Calculated properties

PBE0@PBE run on InNa₅S₄ in No. 11 finished: calculated energy band gap = 3.72 eV
LDA run on Nb₃HfSe₈ in No. 115, at 1 GPa finished: cell parameter a = 4.420 Å, unit-cell parameter c = 12.76 Å, calculated density = 7.255 g/cc, average nearest-neighbor distance = 2.583 Å, mean bond length between the Nb site and its 8 nearest neighbours = 2.720 Å
CHGNet 0.3.0 (machine-learned potential) run on cubic AlLaO₃, +1.6% biaxial strain in the (001) plane (remark: without LO-TO splitting) finished: ω_max(Γ) = 639 cm-1
MACE-MPA-0+D3(BJ) (machine-learned potential) run on NbTaMgO₆ in No. 102, +0.75% biaxial strain in the (001) plane finished: atomic volume = 11.8 Å^3/atom